DFT results

Within ωB97X-D3(BJ), gaseous Nb(SH)5⁻ (doublet, anion of: pentakis(sulfanyl)niobium) is found to have an E_ZPE of 1.294 eV.